Task: estimate the r2SCAN meta-GGA result for SrHfN₂ in P6₃/mmc, No. 194.
Answer: shear modulus G 117 GPa and Young's modulus (Y) 283 GPa

Q: What does r2SCAN meta-GGA give for Li₂CaC₃ in I4/mmm, No. 139?
A: The mass per unit volume is 2.18 g/cc, the E_hull (compound itself excluded from the hull) is -15 meV/atom and the crystal binding energy relative to isolated atoms is 4.87 eV/atom.

Task: estimate the r2SCAN meta-GGA result for Na₃Nb₄O₈ in P6̄m2, No. 187.
Answer: mass per unit volume 5.32 g/cc, E_hull (compound itself excluded from the hull) 59 meV/atom, crystal binding energy relative to isolated atoms 5.93 eV/atom and D(E_F) 0.15 per eV per atom

Q: What does r2SCAN+rVV10, against HSE06's band edges give for the point defect Hᵢ in Na₂LiSb in F4̄3m, No. 216?
A: The donor ionization energy ΔE_D from the conduction band edge is 0.63 eV, the depth of the defect's deepest level from the nearer band edge is 0.63 eV and the ΔE_form(H_i, q = +1) at the VBM is 0.97 eV.

Task: estimate the r2SCAN meta-GGA result for LiBa₂AgTe₂F₂ in Pccm, No. 49.
Answer: shear modulus G 21 GPa and Young's modulus (Y) 55 GPa

Q: What does r2SCAN meta-GGA give for the point defect Cᵢ in Ti₅TaPd₈ in Pmmm, No. 47?
A: The binding energy for single-C insertion is 2.00 eV, the ΔV on adding one C atom is 5.1 Å3 and the change in total magnetization of the cell upon insertion of one C atom is 0.00 μB.

Q: What does r2SCAN meta-GGA give for ScMnP in P4/nmm?
A: The largest local moment is 3.14 μB, the magnetic polarization J is 0.76 T, the absolute value of the spin polarization at E_F is 57 % and the energy change from FM to the most stable non-FM ordering is 11 meV per magnetic atom.

Task: estimate the HSE06 hybrid DFT result for Be₂Sn₃Se₃S₃Cl₄ in P2/m, No. 10.
Answer: theoretical direct band gap 1.74 eV

Task: estimate the an optimally tuned hybrid (PBE-based, with a spin-orbit correction) result for SrCaTeSe in R3m, No. 160.
Answer: theoretical direct–fundamental bandgap difference (optimally tuned hybrid functional) 1.03 eV

Task: estimate the DFT (PBEsol) result for Hf₃InB₅ in P6̄m2, No. 187.
Answer: incompressibility 192 GPa

Task: estimate the r2SCAN+U+rVV10 result for V2W3O14 in R-3m.
Answer: atomic volume 13.7 A^3/atom

Task: estimate the r2SCAN meta-GGA result for the (101̄2) facet of PaPt₃ in P6₃/mmc, No. 194.
Answer: surface energy 1.69 J/m²

Q: What does r2SCAN+rVV10 give for SrSb₃S₃Br₅ in P1, No. 1?
A: The net magnetization is 0.00 μB/atom.

Q: What does r2SCAN, against HSE06's band edges give for O vacancy in Mg2TiO4 in Pnma?
A: The E_C − E_D of the O vacancy is 2.04 eV and the acceptor ionization energy is 5.45 eV.

Q: What does r2SCAN meta-GGA give for BeSiO₃ in Cc, No. 9?
A: The mass per unit volume is 2.68 g/cc, the E_hull (compound itself excluded from the hull) is 92 meV/atom and the crystal binding energy relative to isolated atoms is 6.32 eV/atom.

Task: estimate the the study of doping limits (r2SCAN, against HSE06's band edges) result for β-AgGaO₂.
Answer: n-type doping limit below the CBM -0.39 eV